First-principles data

Crystal & System & Theory & Remark & IP [eV] \\
\hline
AuF & 2D sheet, lattice fixed to that of TlF & HSEsol & - & 7.97 \\
CdSn5O6 & sheet, +1.6% biaxial strain in its plane & WC & doubtful & 4.68 \\
PbFBr & sheet, on the lattice of PbFI & LDA & - & 7.15 \\
InGaSSe & sheet, +1.5% biaxial strain in its plane & WC & - & 5.40 \\
ScSb3Se4Te2 & sheet, +1% uniaxial strain in its plane, at right angles to a shortest lattice vector & r2SCAN & doubtful & 5.86 \\
SnHgSe2 & sheet & PBEsol & doubtful & 4.84 \\
In$_{3}$Ga$_{3}$Se$_{4}$Te$_{2}$ & 2D sheet & PBEsol & doubtful & 5.38 \\
BiOBr & 2D sheet & r2SCAN & - & 7.60 \\
ScSbSe$_{3}$ & 2D sheet & PBEsol & doubtful & 6.19 \\
AlSe & sheet, +1% biaxial strain in its plane & HSE06@PBE & - & 6.20 \\
Hf$_{3}$TiS$_{8}$ & 2D sheet, lattice fixed to that of Hf$_{3}$TiSe$_{8}$ & r2SCAN & - & 6.84 \\
As$_{2}$Sb$_{2}$STe$_{5}$ & 2D sheet & rev-vdW-DF2 & - & 4.77 \\